First-principles data

formula & symmetry & functional & remark & result \\
\hline
Ca2Pt3Ga4Sn & P-4m2 & r2SCAN & - & mean Bader charge (Ca) 1.45 e; mean Bader charge (Pt) -1.42 e; mean Bader charge (Ga) 0.32 e; mean Bader charge (Sn) 0.10 e \\
Hf$_3$IrAl$_3$Ge$_2$ & #189 & r2SCAN & metallic, and in good metals electrons carry most of the heat & bulk over shear modulus 2.49; longitudinal sound speed 4.56 km/s; transverse sound speed 2.33 km/s; mean sound speed 2.61 km/s; Debye temperature 302 K; minimum lattice thermal conductivity 0.78 W/(m K) \\
Ag$_3$TiS$_4$ & #215 & r2SCAN+rVV10 & - & field gradient Vzz (Ag) -4.71 ×10²¹ V/m²; field gradient's asymmetry (Ag) 0.00; field gradient Vzz (Ti) 0.00 ×10²¹ V/m²; field gradient Vzz (S) -7.45 ×10²¹ V/m²; field gradient's asymmetry (S) 0.00; quadrupole coupling size (S) 12.5 MHz \\
CsMo$_3$S$_3$ & #176 & r2SCAN & - & interband ε2 (3 eV) 14; interband ε2 (5 eV) 6.9 \\
potassium scandium pyrophosphate (KScP$_2$O$_7$) & #14 & r2SCAN shifted to the HSE06 gap & - & onset of direct absorption at 1 per μm 7.19 eV; calculated onset above band gap 0.09 eV; onset of direct absorption at 10 per μm 7.38 eV; direct absorption at 589 nm 0.00 per μm; efficiency of an ideal solar cell 0.5 μm thick by direct absorption 0.0 % \\
Sr3Au4Zn2In2 & P-3m1 & r2SCAN & - & nearest neighbours (Au–Zn) 2.66 Å; nearest neighbours (Au–In) 2.76 Å; nearest neighbours (Sr–Au) 3.22 Å \\
Pd14CuSb & Amm2 & r2SCAN & - & electrons per atom (filled shells, Pd 4d) 9.3; band centre from the Fermi level (filled shells, Pd 4d) -2.52 eV; electrons per atom (filled shells, Cu 3d) 9.8; band centre from the Fermi level (filled shells, Cu 3d) -2.23 eV; electrons per atom (filled shells, Sb 5s) 1.5; band centre from the Fermi level (filled shells, Sb 5s) -10.38 eV \\
Pa$_2$O$_4$Se & #166 & r2SCAN shifted to the HSE06 gap with spin–orbit coupling & - & refractive index at long wavelengths 3.00; electronic permittivity 9.03; refractive index at 589 nm 3.47; birefringence at long wavelengths 0.031; birefringence at 589 nm 0.233; onset of direct absorption at 1 per μm 1.51 eV \\
Mg3ZrFe8 & R3m & r2SCAN & - & formation energy 0.06 eV/atom \\
Fr$_3$PaSe$_4$ & #65 & r2SCAN+rVV10 & - & field gradient Vzz (Pa) -32.8 ×10²¹ V/m²; field gradient's asymmetry (Pa) 0.77 \\
CaAg$_2$Ga$_3$ & #12 & r2SCAN & - & states at the Fermi level 0.33 per eV per atom \\
RhPtCu & P3m1 & r2SCAN & - & mean Bader charge (Rh) 0.00 e; mean Bader charge (Pt) -0.29 e; mean Bader charge (Cu) 0.29 e \\
SrPd2SiAs & I4mm & r2SCAN & - & resistivity times mean free path along worst axis 18.0 ×10⁻¹⁶ Ω m² \\
Y$_7$IrSe$_5$ & #36 & r2SCAN+rVV10 & - & formation energy -1.74 eV/atom \\
CsNaF$_3$ & #12 & r2SCAN shifted to the HSE06 gap & - & refractive index at long wavelengths 1.61; electronic permittivity 2.61; refractive index at 589 nm 1.73; birefringence at long wavelengths 0.569; birefringence at 589 nm 0.821; onset of direct absorption at 1 per μm 2.64 eV \\
Zr$_4$SiAs & #124 & r2SCAN & - & field gradient Vzz (As) 18.1 ×10²¹ V/m²; field gradient's asymmetry (As) 0.00; quadrupole coupling size (As) 136 MHz; highest NQR line (As) 68.1 MHz \\
Cs$_2$WCl$_2$F$_4$ & #12 & r2SCAN+U+rVV10 & - & electron mass (along b) 8.5 m_e \\
ZrRhSi & P-62m & r2SCAN & - & unscreened plasma energy of free electrons 2.70 eV; least unscreened plasma energy over polarisations 2.25 eV; lowest plasmon 18.72 eV; sunlight absorbed by an opaque piece 47 %; daylight through a 10 nm film 20 %; width of hyperbolic range 0.00 eV \\
Sr$_2$LaIn$_3$ & #65 & r2SCAN & - & electrons per atom (filled shells, La 5d) 2.2; band centre from the Fermi level (filled shells, La 5d) -1.90 eV; electrons per atom (filled shells, La 4f) 0.1; band centre from the Fermi level (filled shells, La 4f) -0.96 eV; electrons per atom (filled shells, In 5s) 1.5; band centre from the Fermi level (filled shells, In 5s) -5.28 eV \\
Bi$_2$SbSe$_3$ & #164 & r2SCAN+rVV10 & - & elastic constant (C11) 85.8 GPa; elastic constant (C12) 25.3 GPa; elastic constant (C13) 22.9 GPa; elastic constant (C33) 33.0 GPa; elastic constant (C44) 21.3 GPa; elastic constant (C14) 11.7 GPa \\
Y$_5$PtBi$_2$ & #62 & r2SCAN+rVV10 & - & volume 28.0 Å³/atom \\
Ca2AuGe & P4/mmm & r2SCAN & - & calculated band gap 0.00 eV \\
YNi$_2$Al & #51 & r2SCAN & - & unscreened plasma energy of free electrons 4.12 eV; least unscreened plasma energy over polarisations 3.66 eV; lowest plasmon 13.52 eV; plasmonic quality −ε1/ε2 at 633 nm 0.42; sunlight absorbed by an opaque piece 37 %; daylight through a 10 nm film 28 % \\
YBi$_2$O$_4$I & #123 & r2SCAN & - & electron mass (in the ab plane) 0.19 m_e; electron mass (along c) 0.49 m_e \\